Calculated properties

Calculations on hexagonal Ge6SiO8 (space group P63mc, No. 186) with DFT (PBE) (remark: doubtful) yield a hole mass (harmonic mean over directions) of 3.058 m_e.